{"formula": "2H-molybdenum(IV) selenide", "case": "point defect Li(Mo)", "xc": "HSE06", "transition level above valence band (0/-1) [eV]": 0.24, "transition level below conduction band (0/-1) [eV]": 1.17, "transition level above valence band (-1/-2) [eV]": 0.87, "transition level below conduction band (-1/-2) [eV]": 0.55}
{"formula": "BiSbTe3", "sg": "P2/m", "case": "Cd on Sb's site, an ordered alloy", "xc": "HSE06", "distance from the Cd atom to its nearest neighbour, Te (charge -1) [Å]": 2.94, "displacement of the Cd atom from the lattice site (charge -1) [Å]": 0.11}
{"formula": "single chromium adatom on a bare MgO(100) surface", "xc": "r2SCAN+rVV10", "distance to the nearest O atom (at its lowest site) [Å]": 2.24, "height above the clean surface's outermost atom (at its lowest site) [Å]": 2.31, "Bader charge (at its lowest site) [e]": 0.01, "magnitude of its Hirshfeld spin moment (at its lowest site) [μB]": 5.50}
{"formula": "bare GaP(110)", "case": "etch step *Ga + *PH2 + HCl(g) → *Ga-Cl + PH3(g) (HCl turning PH2 into PH3; once the site has reacted with 2 HCl), 1.25 nm² cell", "xc": "transition-state theory on r2SCAN+rVV10", "remark": "not checked against measurements; a lower path may exist; the products lie above the transition state; the saddle may be that of another motion", "log10 of the rate of crossing the barrier in s⁻¹ (from the gas at 1 Torr, per free site, 25 °C)": -3.8, "log10 of the rate of crossing the barrier in s⁻¹ (from the gas at 1 Torr, per free site, 250 °C)": -0.9, "log10 of the rate of crossing the barrier in s⁻¹ (from the gas at 1 Torr, per free site, 600 °C)": 0.8, "log10 of the rate constant of crossing the barrier in s⁻¹ (from the adsorbed state, 25 °C)": 1.2, "log10 of the rate constant of crossing the barrier in s⁻¹ (from the adsorbed state, 250 °C)": 6.3, "log10 of the rate constant of crossing the barrier in s⁻¹ (from the adsorbed state, 600 °C)": 9.1}
{"formula": "initially bare InP(110), after adsorbing 12.2 Br per nm²", "case": "1.47 nm² cell", "xc": "rev-vdW-DF2//r2SCAN+rVV10", "remark": "a rebuilt layer, which a real surface needn't reach; r2SCAN+rVV10 missed its lab check on level shifts", "shift of the vacuum level from the unmodified surface (against the potential deep in the slab) [eV]": 0.99}
{"formula": "dimerized Si(100)-(2×1) with one terminal Si-Cl bond per dimer atom", "case": "etch step (*Si)2(*SiCl)SnCl → the surface without it + SnCl2(g) (SnCl2 leaving, with its neighbour's Cl; Sn in place of the reacting Si atom), supercell cross-section 1.18 nm²", "xc": "r2SCAN+rVV10", "remark": "for the first to leave a perfect terrace; its k-points omit Γ, so the gap may be too wide; other bonds change too", "highest occupied level of the slab (after the step, with any gaseous product gone, relative to vacuum) [eV]": -6.04, "lowest unoccupied level of the slab (after the step, with any gaseous product gone, relative to vacuum) [eV]": -5.28}
{"formula": "β-Ga2O3", "sg": "C2/m", "case": "Ti on Ga's site next to interstitial H, on the Ga site with 6 O neighbours at a mean 2.00 Å, net spin 0 μB at charge +2 and 1 μB at charge +1, in a metastable form at charge +1", "xc": "r2SCAN", "remark": "the pair isn't bound at some charges; from an extrapolated curve; such barriers missed their lab check, and real ones can be far lower", "classical capture barrier from the configuration-coordinate curves (electron capture at charge +2) [eV]": 0.06, "Marcus capture barrier (electron capture at charge +2) [eV]": 0.07}
{"formula": "a free-standing (001) film of 6 cation layers cut from polar orthorhombic (Pca21) Hf0.5Zr0.5O2", "case": "polar axis c, Hf and Zr in alternate planes, 1×2 cell, with 2 × (OH⁻ added on the positive face and H⁺ added on the negative face), doped with 1 Be for Hf and 1 O vacancy per 53 Å² cell, dopants in the outermost cation layer at the polarization's negative face", "xc": "LDA on r2SCAN+rVV10 geometries", "remark": "the same calculation in r2SCAN+rVV10 missed its lab check; includes a lasting rearrangement of the host; the doped film is only metastable with the dopants in the middle; includes a rearrangement of a face with the dopants in the middle", "segregation energy from the film's middle (negative if favorable) [eV per Be]": -1.961}
{"formula": "gaseous GeO(OH)", "case": "name: hydroxooxogermanium", "xc": "binary-encounter-Bethe (BEB) theory on G0W0 levels//ωB97X-D3(BJ)", "remark": "not checked against measurements", "electron energy at the peak of the ionization cross section [eV]": 82}
{"formula": "gas-phase silylation Ni(CH2CHCH2)Cp + Si2Cl6 → Ni(SiCl3)Cp + SiCl3CH2CHCH2", "xc": "ωB97M-V//ωB97X-D3(BJ)", "remark": "not checked against measurements; a far lower saddle may exist", "transition-state enthalpy at 298 K (relative to the separated reactants, singlet path, step 1 of 2) [kJ/mol]": 127.7}
{"formula": "HfZrO4", "sg": "Pc", "case": "F on O's site next to Ti on Hf's site, polar orthorhombic phase, Hf and Zr in alternate (001) planes, charge +2, spin 1/2, on the O site with 1 Hf and 2 Zr at a mean 2.11 Å, about C1 symmetry, nucleus: Ti with 6 O at 1.88 to 2.11 Å and 1 F at 2.44 Å, part of the defect, 2.1 Å from the atom with the most spin", "xc": "r2SCAN on HSE06 geometries", "remark": "transition-metal guests' couplings missed their lab check; the orbital term is left out, and may be large; in a test radical the isotropic part was over 25% off the all-electron value", "axial ⁴⁷Ti hyperfine coupling b (A∥ = a + 2b) [MHz]": 0.18}
{"formula": "regular hafnium–oxygen bond near the interface of HfO2 on germanium(001)", "case": "1.8 Å into the amorphous HfO2 from interface 1, the upper (001) face of Ge against HfO2, total charge 0, reaction: among the atoms of Hf-O + HF, a step that breaks O-Hf, O-Hf, O-Hf, O-Hf, Hf-O and O-H and forms O-Hf and O-H", "xc": "RPBE", "remark": "one path at one site in one model; a more direct path may be much lower; not checked against measurements", "forward barrier [eV]": 1.85, "reverse barrier [eV]": 2.23}
{"formula": "reaction Ir(MeCp)(cod)* → Ir(cyclo[C(CH2)CHCHCHCH])(cod)* + H* on Ir(211) precovered with 1.1 (MeCp) per nm²", "case": "1.82 nm² cell, cod: 1,5-cyclooctadiene", "xc": "harmonic transition-state theory on RPBE//rev-vdW-DF2", "remark": "an adsorbate's ring lies on the surface, and has nearly left its metal; may be too fast, as any rise to the separated fragments isn't counted", "log10 of the forward rate constant in s⁻¹ (200 °C)": 6.7, "log10 of the forward rate constant in s⁻¹ (300 °C)": 7.7, "log10 of the forward rate constant in s⁻¹ (400 °C)": 8.4}
{"formula": "H-terminated Ge(111) (one H per surface Ge atom)", "case": "ordered monolayer of the alkyne C12H5F17 (Ge-H* + R-C≡CH → Ge-CH=CHR*, R = 1H,1H,2H,2H-perfluorodecyl), areal density 2.41 nm⁻², 1-molecule supercell", "xc": "rev-vdW-DF2", "remark": "not checked against measurements", "reaction energy per molecule (from the uncoated surface and the gas, negative if favourable) [eV]": -2.41, "reaction energy per area (from the uncoated surface and the gas, negative if favourable) [eV/nm²]": -5.8}
{"formula": "amorphous SiO2 with 4.1 OH per nm²", "case": "reaction O-H* + O-GeCl3* → (O)2GeCl2* + HCl (later ligand exchange; following O-H* + GeCl4 → O-GeCl3* + HCl; the grafted Ge is bonded to one O of the surface), 1.45 nm² cell", "xc": "r2SCAN+rVV10", "remark": "this method missed its lab check on barriers; a higher saddle may lie on the way; one patch of a glass that a learned potential made", "activation barrier [eV]": 1.23, "reverse barrier (from the adsorbed products) [eV]": 0.81}
{"formula": "*MoO2F2 → *MoO2F + *F on CO*-precovered Mo(110), 10.7 CO* nm⁻²", "case": "cell cross-section 1.12 nm^2", "xc": "harmonic transition-state theory on r2SCAN+rVV10//rev-vdW-DF2", "remark": "the same calculation in rev-vdW-DF2 missed its lab check on clean surfaces' barriers; the barrier may be too high, as the path starts above the reactants' lowest state; the layer rearranges into a higher form than its reference, and a lower one may exist; may be too fast, as any rise to the separated fragments isn't counted", "log10 of the forward rate constant in s⁻¹ (200 °C)": -3.9, "log10 of the forward rate constant in s⁻¹ (300 °C)": -1.0, "log10 of the forward rate constant in s⁻¹ (400 °C)": 1.0}
{"formula": "HfO2 (polar orthorhombic Pca2₁) doped with Y on 6.25% of the cation sublattice and charge-balanced by vacancies on 1.56% of O sites", "case": "ε = +1% (biaxial), (111) film, Hf30Y2O63 SQS supercell, uniform P reversal along the tetragonal-mediated path", "xc": "PBEsol", "remark": "the same calculation in r2SCAN+rVV10 missed its lab check; the tetragonal structure is distorted; real films switch at far lower fields", "intrinsic coercive field from the path's steepest slope (forward) [MV/cm]": 14.1, "intrinsic coercive field from the path's steepest slope (backward) [MV/cm]": 12.2}
{"formula": "rearranged form of amorphous Al2O3 with F, then modified (O replaced by 2 F: 0.9 per nm²)", "case": "recoil ejection of AlF from the surface, outward-normal kick to the whole AlF group incl. shared ligands, 3 Al-O, 1 Al-F and 1 F-Al bonds to the surface, Al 3.95 Å below the highest atom, 1.11 nm² cell, 0 K, one trajectory, 27.5 eV recoil", "xc": "r2SCAN molecular dynamics", "remark": "a learned potential made the glass", "magnetic moment within the AlF's atomic spheres (at 5.09 fs) [μB]": 0.00, "magnetic moment within the AlF's atomic spheres (at 10.61 fs) [μB]": 0.00, "magnetic moment within the AlF's atomic spheres (at 16.87 fs) [μB]": 0.00, "magnetic moment within the AlF's atomic spheres (at 23.86 fs) [μB]": 0.13, "magnetic moment within the AlF's atomic spheres (at 33.2 fs) [μB]": 0.30, "magnetic moment within the AlF's atomic spheres (at 43.93 fs) [μB]": 0.37}
{"formula": "m-hafnium(IV) oxide", "case": "C(O)–Li(i) center, charge 0, spin 1/2, on the O site with 4 Hf at a mean 2.20 Å, about C1 symmetry, nucleus: O with 4 Hf at 2.15 to 2.22 Å, 2.71 Å from the atom with the most spin", "xc": "r2SCAN on HSE06 geometries", "remark": "in a test radical the isotropic part was over 25% off the all-electron value", "isotropic ¹⁷O hyperfine coupling a [MHz]": -7.79, "axial ¹⁷O hyperfine coupling b (A∥ = a + 2b) [MHz]": -3.97}
{"formula": "AlN(10-10) with 1 ML NH2 atop surface Al and 1 ML H atop surface N (one per site)", "case": "band of the symmetric N-H stretch of weakly hydrogen-bonded NH2 bonded to Al (6 modes per cell) at the reacting site before the step N-H* + HfCl4 → N-HfCl3* + HCl, supercell cross-section 0.9 nm²", "xc": "r2SCAN+rVV10", "remark": "not checked against measurements", "infrared intensity (per cell, field normal to the surface) [km/mol]": 1.6}
{"formula": "amorphous In-Ga-Zn-O (In:Ga:Zn = 2:1:3)", "case": "O atom (bonded to 4 In; 3.20 Å from the defect) at an O vacancy (charge +2; the missing O was bonded to 3 In and 1 Zn; nearest metals Zn at 2.1 Å, In at 2.2 Å, In at 2.4 Å, In at 2.6 Å and In at 3.5 Å)", "xc": "HSE06 on r2SCAN geometries", "remark": "such values missed their lab check; a learned potential made the glass; includes a lasting rearrangement of the glass", "quadrupole coupling C_Q of ¹⁷O [MHz]": -2.55}
{"formula": "C_Si near the SiO2/4H-SiC polar-face interfaces (model 3)", "case": "amorphous SiO2 on 4H-SiC(0001) (Si face), interface no. 1, 4.1 Å from the interface into the SiO2, site with 4 O nearest neighbours", "xc": "HSE06", "remark": "one site in one model; one charge is only metastable; includes a wider rearrangement of the stack; this method missed its lab check", "transition level above valence band of 4H-SiC (+1/0) [eV]": -1.21, "transition level below conduction band of 4H-SiC (+1/0) [eV]": 4.34, "transition level above valence band of amorphous SiO2 (+1/0) [eV]": 1.43, "transition level below conduction band of amorphous SiO2 (+1/0) [eV]": 6.04}
{"formula": "hexagonal tantalum disilicide", "sg": "P6222, no. 180", "case": "point defect La(Si)", "xc": "r2SCAN", "remark": "not checked against measurements", "solution energy (against bulk La and bulk Si) [eV]": 5.26}
{"formula": "Al2O3 on GaN(0001)", "case": "N atom (bonded to 1 H at 1.01 Å and 3 Ga at 1.95 to 1.97 Å; bonded to the added H; 1.2 Å into the GaN from the interface at the Ga face (0001) of GaN) at interstitial H (charge +1; 2.2 Å into the GaN from the interface at the Ga face (0001) of GaN) in a stack", "xc": "r2SCAN ΔSCF on HSE06 geometries", "remark": "atoms' shifts narrowly missed their lab check; one small model of the interface; the glass has partly ordered", "core-level N 1s binding-energy shift (relative to the mean line inside the GaN without the defect) [eV]": 1.31}